Ga2AlN3 (Cmc21), temperature: 300 | r2SCAN | lattice thermal conductivity along the most conductive direction at 300 K (BTE, r2SCAN) 127.48 W m-1 K-1 | direction-averaged phonon thermal conductivity of the isotopically pure crystal at 300 K from the Boltzmann transport equation with r2SCAN 126.69 W m-1 K-1 | proportion of heat-carrying phonon scattering due to four-phonon interactions in an r2SCAN BTE calculation at 300 K 3.0 % | mean free path above which phonons carry half of the heat at 300 K (Boltzmann transport, r²SCAN) 639.0 nm | κ_L along a at 300 K (BTE, r2SCAN) 112.59 W m-1 K-1 | r2SCAN lattice thermal conductivity κ_L in the b direction at 300 K from the phonon Boltzmann equation 118.46 W m-1 K-1